formula, case, theory, remark, isotropic hyperfine constant A_iso of ¹¹⁵In [MHz], A_min(¹¹⁵In) (hyperfine principal value of smallest magnitude) [MHz], intermediate-magnitude principal value of the ¹¹⁵In hyperfine tensor [MHz], ¹¹⁵In hyperfine interaction along the principal axis of strongest coupling [MHz]
amorphous InGaZnO4 (cooled at 3 K/ps), "In atom (neighbours O at 2.09, 2.09, 2.13, 2.14 and 2.21 Å; nearest metal Ga at 3.04 Å; 5.07 Å from the defect) at an O vacancy (charge +1; the missing O was bonded to 3 In and 1 Zn; nearest metals In at 2.1 Å, Zn at 2.2 Å, In at 2.6 Å, In at 3.1 Å and In at 3.3 Å)", r2SCAN, not checked against measurements; a learned potential made the glass; it may ionize in a larger cell; this method's Ga and In couplings were 30 to 70% too small in two measured radicals; the isotropic part lacks core polarization; this form is never the stable one in HSE06, 298, 295, 296, 304
non-crystalline In–Ga–Zn oxide with [In]:[Ga]:[Zn] = 3:1:2, "In atom (neighbours O at 2.10, 2.11, 2.12 and 2.19 Å; nearest metal In at 2.94 Å; 2.21 Å from the defect) at an O vacancy holding one H (charge 0; as H on metal; the missing O was bonded to 3 In and 1 Ga; nearest metals In at 2.0 Å, Ga at 2.1 Å, In at 2.2 Å, In at 2.3 Å and Zn at 3.2 Å)", LAK on r²SCAN geometries, not checked against measurements; a learned potential made the glass; it may ionize in a larger cell; the isotropic part lacks core polarization; this form is never the stable one in HSE06, 2019, 1944, 1946, 2167
non-crystalline In–Ga–Zn oxide with [In]:[Ga]:[Zn] = 1:2:1, "In atom (neighbours O at 2.05, 2.09, 2.17, 2.17 and 2.28 Å; nearest metal In at 2.92 Å; 2.22 Å from the defect) at an O vacancy (charge +1; the missing O was bonded to 3 In; nearest metals In at 2.0 Å, In at 2.2 Å, In at 2.8 Å, Ga at 3.3 Å and Ga at 3.9 Å)", LAK on r²SCAN geometries, not checked against measurements; a learned potential made the glass; the isotropic part lacks core polarization; this form is never the stable one in HSE06, 988, 933, 936, 1094
non-crystalline In–Ga–Zn oxide with [In]:[Ga]:[Zn] = 5:1:6, "In atom (neighbours O at 2.09, 2.14, 2.19, 2.22, 2.23 and 2.25 Å; nearest metal Zn at 3.00 Å; 5.55 Å from the defect) at an O vacancy (charge +1; the missing O was bonded to 2 In and 2 Zn; nearest metals Zn at 2.0 Å, In at 2.0 Å, In at 2.1 Å, Zn at 2.2 Å and Zn at 3.1 Å)", r2SCAN, not checked against measurements; a learned potential made the glass; it may ionize in a larger cell; this method's Ga and In couplings were 30 to 70% too small in two measured radicals; the isotropic part lacks core polarization; this form is never the stable one in HSE06, 62.1, 60.9, 61.0, 64.4
amorphous oxide of In and Ga in the atomic ratio 1:2, "In atom (neighbours O at 2.11, 2.12, 2.16, 2.22 and 2.29 Å; nearest metal In at 3.28 Å; 5.09 Å from the defect) at an O vacancy (charge +1; the missing O was bonded to 2 In and 1 Ga; nearest metals Ga at 1.9 Å, In at 2.7 Å, Ga at 3.0 Å, Ga at 3.2 Å and In at 3.2 Å)", HSE06 on r²SCAN geometries, not checked against measurements; a learned potential made the glass; it may ionize in a larger cell; this method's Ga and In couplings were 30 to 70% too small in two measured radicals; the isotropic part lacks core polarization; this form is never the stable one in HSE06, 177, 176, 176, 179
amorphous In-Ga-Zn oxide (In:Ga:Zn = 5:1:3), "In atom (neighbours O at 2.08, 2.12, 2.14, 2.16 and 2.20 Å; nearest metal Zn at 3.10 Å; 2.26 Å from the defect) at an O vacancy (charge +1; the missing O was bonded to 1 In, 1 Ga and 1 Zn; nearest metals Ga at 1.6 Å, Zn at 1.7 Å, In at 2.3 Å, Zn at 3.4 Å and In at 3.5 Å)", r2SCAN, not checked against measurements; a learned potential made the glass; it may ionize in a larger cell; this method's Ga and In couplings were 30 to 70% too small in two measured radicals; the isotropic part lacks core polarization; this form is never the stable one in HSE06, -36.2, -30.3, -38.4, -39.9
amorphous oxide of In and Ga in the atomic ratio 1:1, "In atom (neighbours O at 2.09, 2.10, 2.13 and 2.29 Å; nearest metal Ga at 3.10 Å; 1.94 Å from the defect) with the most spin in its sphere at an O vacancy (charge +1; the missing O was bonded to 1 In and 2 Ga; nearest metals Ga at 1.7 Å, In at 1.9 Å, Ga at 2.5 Å, Ga at 3.3 Å and In at 3.4 Å)", r2SCAN, not checked against measurements; a learned potential made the glass; this method's Ga and In couplings were 30 to 70% too small in two measured radicals; the isotropic part lacks core polarization; this form is never the stable one in HSE06, 2056, 1969, 1971, 2230
amorphous In-Ga-Zn oxide (In:Ga:Zn = 2:1:1), "In atom (neighbours O at 2.10, 2.18, 2.18, 2.20, 2.29 and 2.39 Å; nearest metal In at 3.20 Å; 5.14 Å from the defect) at an O vacancy (charge +1; the missing O was bonded to 3 In and 1 Zn; nearest metals In at 1.9 Å, Zn at 2.2 Å, In at 2.3 Å, In at 2.4 Å and Ga at 3.3 Å)", r2SCAN, not checked against measurements; a learned potential made the glass; this method's Ga and In couplings were 30 to 70% too small in two measured radicals; the isotropic part lacks core polarization; this form is never the stable one in HSE06, 59.2, 58.7, 58.7, 60.4